Simulation summary

Task: estimate the DFT (PBE) result for Sn2GeSi in P3m1.
Answer: DOS within ~0.4 eV of EF 0.149 states/eV per atom

Q: What does DFT (PBEsol) give for substitutional tungsten on the hafnium site (next to 6 Hf, 2 Y and 4 Zr) in Y-Hf-Zr compound YHf2Zr in Pmm2 (dopant: W, 25%)?
A: The DOS within ~0.4 eV of EF is 1.156 states/eV per atom.

Q: What does PBE+D3(BJ) give for Cl substituting for Te (site 3 of 4) in WMoTe4 in P21/m (1 in 16)?
A: The DOS within ~0.4 eV of EF is 0.345 states/eV per atom.

Task: estimate the r²SCAN+D3(BJ) result for substitutional tin on the zinc site (site 6 of 7) in Ag-Zn compound Ag3Zn7 in P3m1 (dopant: Sn, 14.3%) (remark: doubtful).
Answer: DOS within ~0.4 eV of EF 0.260 states/eV per atom

Task: estimate the DFT (PBEsol) result for a neutral native hafnium interstitial in Zr2Hf2CN2 in R3m (28-atom host supercell).
Answer: DOS within ~0.4 eV of EF 0.354 states/eV per atom

Q: What does DFT (PBEsol) give for neutral antisite indium on the nickel sublattice in Ni-In compound Ni2In3 in P-3m1 (30-atom host supercell)?
A: The DOS within ~0.4 eV of EF is 0.272 states/eV per atom.

Task: estimate the DFT (LDA) result for the Rh-Al compound RhAl3 in Pm-3m.
Answer: DOS within ~0.4 eV of EF 0.313 states/eV per atom

Q: What does DFT (PBEsol) give for Ge2SbGaTe5 in P3m1?
A: The DOS within ~0.4 eV of EF is 0.344 states/eV per atom.

Task: estimate the LDA (VWN) result for substitutional antimony on the selenium site (next to 3 Mo) in niobium molybdenum selenide NbMoSe4 in P-6m2 (dopant: Sb, 25%).
Answer: DOS within ~0.4 eV of EF 0.760 states/eV per atom

Q: What does PBE+D3 give for substitutional bismuth on the tellurium site in Sn2S2SeTe in P3m1 (at a (0001) biaxial strain of -0.75% (ordered structure's axes), site fraction 1/4)?
A: The DOS within ~0.4 eV of EF is 0.302 states/eV per atom.

Task: estimate the DFT (r2SCAN) result for Zr4C3N in Pm-3m (remark: doubtful).
Answer: DOS within ~0.4 eV of EF 0.184 states/eV per atom

Q: What does DFT (PBE) give for substitutional chlorine on the sulfur site (site 3 of 5) in Mo3TaS5Se3 in Pm (dopant: Cl, 20%) (remark: doubtful: the average over energy may be far from the value at the Fermi level itself, and can even change the other way)?
A: The DOS within ~0.4 eV of EF is 0.025 states/eV per atom.

Q: What does SCAN give for a neutral niobium vacancy (site 3 of 3) in niobium molybdenum nitride Nb3MoN4 in Pmm2 (32-atom host supercell)?
A: The DOS within ~0.4 eV of EF is 0.230 states/eV per atom.

Q: What does DFT (r2SCAN) give for substitutional sulfur on the phosphorus site in Y2PCl3 in P4/mmm (1/4 substitution)?
A: The DOS within ~0.4 eV of EF is 0.101 states/eV per atom.

Task: estimate the PBE+D3 result for substitutional phosphorus on the germanium site in ordered Sn0.5Ge0.5 in F-43m (dopant: P, 25%) (remark: doubtful).
Answer: DOS within ~0.4 eV of EF 0.280 states/eV per atom

Q: What does optB88-vdW give for ZrMo3Te8 in Pm?
A: The DOS within ~0.4 eV of EF is 0.541 states/eV per atom.

Task: estimate the DFT (LDA) result for ordered In0.5Ga0.5Se in P2/m.
Answer: DOS within ~0.4 eV of EF 0.383 states/eV per atom

Q: What does DFT (PBE) give for Al substituting for Ni in TiNiSi4 in R-3m (1 in 4)?
A: The DOS within ~0.4 eV of EF is 0.483 states/eV per atom.

Task: estimate the DFT (PBEsol) result for a neutral titanium vacancy in TiSi (titanium monosilicide) in Cmmm (biaxially strained by +0.8% in the (010) plane, cell of 32 atoms).
Answer: DOS within ~0.4 eV of EF 0.643 states/eV per atom

Task: estimate the DFT (r2SCAN) result for the cesium lanthanum silicide CsLaSi4 in C222_1.
Answer: DOS within ~0.4 eV of EF 0.248 states/eV per atom

Task: estimate the DFT (PBE) result for the W-Os-Al compound WOs2Al in Fm-3m (remark: doubtful).
Answer: DOS within ~0.4 eV of EF 0.644 states/eV per atom

Task: estimate the DFT (PBEsol) result for SiRu in P4/mmm (ε_biaxial = -0.8%, strain plane (001)).
Answer: DOS within ~0.4 eV of EF 0.142 states/eV per atom

Q: What does optB88-vdW give for a neutral iridium vacancy in Ir-Pt compound IrPt in R-3m (32-atom host supercell)?
A: The DOS within ~0.4 eV of EF is 1.326 states/eV per atom.

Task: estimate the DFT (r2SCAN) result for the Ni-Cu-Al compound NiCuAl in P3m1.
Answer: DOS within ~0.4 eV of EF 0.566 states/eV per atom